Relaxed structures from a DFT study of a free-standing 2.48 nm thick (010) film of ZrSi2 (Cmcm); 16 atomic layers, both faces Si-terminated and cut 2.14 Å above the next Zr layer

They can include metastable forms, forms that only their symmetry keeps from distorting, and reference structures, such as a clean host or a free molecule. Many lattices were held, and may come from another functional.

A film (14 Si and 6 Zr atoms), relaxed in PBEsol:
20
Lattice="3.664 0 0 0 3.689 0 0 0 37.3" pbc="T T F"
Si 0.916 0 7.711
Si 2.748 1.844 7.697
Zr 2.748 0 9.898
Si 0.916 1.844 10.486
Si 2.748 1.844 12.122
Zr 0.916 0 12.888
Si 2.748 0 15.005
Si 0.916 1.844 14.996
Zr 2.748 1.844 17.125
Si 0.916 0 17.857
Si 2.748 0 19.443
Zr 0.916 1.844 20.175
Si 0.916 0 22.295
Si 2.748 1.844 22.304
Zr 2.748 0 24.412
Si 0.916 1.844 25.178
Si 2.748 1.844 26.814
Zr 0.916 0 27.402
Si 2.748 0 29.589
Si 0.916 1.844 29.603

A film (14 Si and 6 Zr atoms), relaxed in r2SCAN:
20
Lattice="3.664 0 0 0 3.689 0 0 0 37.3" pbc="T T F"
Si 0.916 0 7.458
Si 2.748 1.844 7.46
Zr 2.748 0 9.696
Si 0.916 1.844 10.359
Si 2.748 1.844 11.941
Zr 0.916 0 12.779
Si 2.748 0 14.926
Si 0.916 1.844 14.918
Zr 2.748 1.844 17.074
Si 0.916 0 17.879
Si 2.748 0 19.421
Zr 0.916 1.844 20.226
Si 0.916 0 22.374
Si 2.748 1.844 22.382
Zr 2.748 0 24.521
Si 0.916 1.844 25.359
Si 2.748 1.844 26.941
Zr 0.916 0 27.604
Si 2.748 0 29.842
Si 0.916 1.844 29.84
